According to ωB97M-V//ωB97X-D3(BJ), the gas-phase ion-pair formation e⁻ + Pt(CO)3(NH3) → Pt(CO)2(NH3)⁻ (as loosely held pieces) + CO⁺ + e⁻ (remark: not checked against measurements) has a thermochemical threshold energy at 0 K of 14.27 eV.
At the HISS level, near-interfacial V_O in an amorphous HfO2/InGaZnO4 bilayer, both layers amorphous (0.7 Å into the amorphous HfO2 from interface 2, at a site bonded to 2 Hf + 1 Zn) (remark: one site in one model; one charge is only metastable; a lower structure may be missing; the same calculation in HSE06 missed its lab check) shows a transition level above valence band of amorphous InGaZnO4 (+2/0) of 4.29 eV.
At the HSE06 on r2SCAN geometries level, a Zn atom (bonded to 4 O at 1.88 to 2.23 Å) in amorphous InGaZnO4 (defect-free, quenched sample 4) (remark: such values missed their lab check; a learned potential made the glass) shows a quadrupole coupling C_Q of ⁶⁷Zn of 24.3 MHz.
According to ωB97M-V//ωB97X-D3(BJ), gaseous iPr-fmd (name: the neutral radical of the N,N'-diisopropylformamidinato ligand) has a N 2p share of the extra electron's orbital in the relaxed anion of 88 %, a C 2p share of the extra electron's orbital in the relaxed anion of 6 % and a root-mean-square radius of the extra electron's orbital in the relaxed anion of 1.8 Å.
At the PBE0-D3(BJ) level, the gas-phase reaction TiH(OEt)3 → Ti(OEt)2 + EtOH shows a magnitude of the transition state's imaginary frequency of 1115 cm-1, a Ti-H distance in the transition state (breaking bond) of 1.873 Å, a Ti-O distance in the transition state (breaking bond) of 1.948 Å and a O-H distance in the transition state (forming bond) of 1.173 Å.
At the rev-vdW-DF2 level, the reaction Co(CH2CHCH2)(CO)* → Co(CH2CHCH2)* + CO* on Co(0001) (remark: this method missed its lab check) shows an activation barrier from the adsorbed reactant of 0.13 eV.
According to B2GP-PLYP-D3(BJ)//ωB97X-D3(BJ), gaseous Ru(MeCp) (name: (methylcyclopentadienyl)ruthenium) has a vertical ionization energy of 5.47 eV.
According to PBE0-D3(BJ)/SMD//B3LYP-D4, the hydrolysis of the Si-H bond of Si(GeH3)2F-H (SiGe cluster model) in water (3 further explicit waters, in pure water, associative path) (remark: this method missed its lab check; in ωB97M-V/SMD it lies below a neighboring minimum, so is no barrier from that side) has a Gibbs energy of the first transition state relative to the separated reactants (Si-O forms and 2 H transfers, 25 °C) of 60.7 kJ/mol.